{"compound": "ordered In0.5Ga0.5Sb", "space_group": "Pmn21", "system": "In-site Al (site 2 of 2), 1 out of 8", "method": "r2SCAN+rVV10", "remark": "doubtful: it includes the strain energy of another functional's geometry", "substitution energy E_sub [eV]": -0.06}
{"compound": "Rh3Sn", "space_group": "P63/mmc", "system": "neutral Rh-on-Sn antisite, calculated in a cell of 24 atoms", "method": "DFT-LDA", "DOS within ~0.4 eV of EF [states/eV per atom]": 1.073}
{"compound": "Sr2SeBr2", "space_group": "R-3m", "system": "sheet, 3-layer slab", "method": "rVV10", "calculated smallest direct gap [eV]": 3.396}
{"compound": "Au6Cu3Ga2", "space_group": "P-1", "method": "r2SCAN meta-GGA", "minimum optical phonon frequency ω_min at the Γ point (imaginary modes negative) [1/cm]": 10.36}
{"compound": "Cr2GaC (chromium gallium carbide)", "space_group": "R3m", "system": "(11-20) surface, slab thickness = 8.5 Å", "method": "GGA-PBEsol", "net magnetic moment μ [μB/atom]": 0.38}
{"compound": "ZrSi2 (zirconium disilicide)", "space_group": "P21/m", "method": "r2SCAN meta-GGA", "bulk modulus B [GPa]": 130}
{"compound": "AgBSe2", "space_group": "I-42d", "system": "(110) surface, 6.0 Å film", "method": "HSE06 hybrid DFT", "calculated band gap [eV]": 2.53}
{"compound": "NaCu3ZrTeSeS2", "space_group": "Cm", "method": "LMBJ", "effective mass of electrons [m0]": 1.24}
{"compound": "Fe2Ge", "system": "(10-10) film, about 11 Å thick, with Pt for the outermost Fe", "method": "GGA-PBEsol", "average nearest-neighbor distance [Å]": 2.393, "distance between the outermost atomic planes [Å]": 10.06, "shortest interatomic distance between a substituted site and the remainder of the film [Å]": 2.469}
{"compound": "Mg3Pd4Al", "space_group": "I4/mmm", "system": "neutral Al-on-Pd antisite, 32-atom cell, from the pure elements", "method": "optB86b-vdW", "remark": "doubtful: it includes the strain energy of another functional's geometry", "E_f [eV]": 1.45}
{"compound": "NiSi (nickel monosilicide)", "space_group": "Pmmn", "system": "Ni-site Co, 1 out of 16", "method": "HSE06 hybrid DFT", "substitution energy E_sub [eV]": 0.26}
{"compound": "PbSn2S2Se", "space_group": "Cmc21", "method": "HISS", "calculated smallest direct gap [eV]": 0.616}
{"compound": "CoPt2", "space_group": "I4/mmm", "system": "(100) surface, 4.0 Å film", "method": "vdW-DF-cx", "electron work function [eV]": 4.65}
{"compound": "Ba2MgTeO6", "space_group": "Fm-3m", "method": "evGW@r2SCAN", "calculated widest band gap in the vicinity of the Fermi level [eV]": 4.970, "calculated electronic gap between occupied and empty levels [eV]": 4.970}
{"compound": "SrRu4Sb12", "space_group": "Im-3", "system": "In substituting for Sb, 1 in 24", "method": "r2SCAN meta-GGA", "remark": "doubtful: a label or description may not fit the structure that was computed", "mean distance between the dopant and its 4 nearest neighbours [Å]": 2.942}
{"compound": "Zr5Ga3O", "space_group": "P63/mcm", "system": "Hf substituting for Zr (17-fold site), 1 in 20", "method": "r2SCAN meta-GGA", "substitution energy E_sub [eV]": 0.26}